rhombohedral MoPBr (space group R3m), two-dimensional (2D) nanosheet, 4-layer-thick film / LDA (remark: doubtful) / work function: 3.92 eV
Ag, (111) surface, 4.8 Å thin film / RPBE / work function: 4.37 eV; vs measured: work function 4.5 eV (single crystal, (111) face, 298 K, UPS secondary electron cutoff)
CoCrS2Br2 (space group Pmm2), sheet, 2 layers / rev-vdW-DF2 (remark: doubtful) / work function: 5.97 eV
orthorhombic PdPtGeSi (space group Pmc2<sub>1</sub>), (010) surface, 6.1 Å thin film / PBEsol / work function: 4.38 eV
TiP-type HfAs (space group P63/mmc), (11-20) surface, 5.6 Å film / PBEsol / work function: 4.16 eV
pyrite-type SiP2 (space group Pa-3), (001) surface, 5.7 Å film / PBEsol / work function: 4.81 eV
tetragonal TiTaC<sub>2</sub> (space group P4/mmm), (110) surface, 8.8 Å thin film / PBEsol / work function: 3.89 eV
monoclinic ordered NiGe<sub>0.5</sub>Si<sub>0.5</sub> (space group P2<sub>1</sub>/m), (010) surface, 5.1 Å thin film / WC / work function: 4.42 eV
BiLu, (001) surface slab, ca. 12 Å thick / PBE+D3(BJ) / work function: 4.04 eV
Nb, (110) surface slab, around 12 angstroms thick, outermost niobium swapped out for silver / PBEsol / work function: 4.16 eV
cubic ReSTe (space group F-43m), (001) surface, 15.3 Å thin film / PBE / work function: 4.72 eV
orthorhombic NbTaAsP (space group Imm2), (010) surface, 6.8 Å thin film / PBEsol / work function: 4.73 eV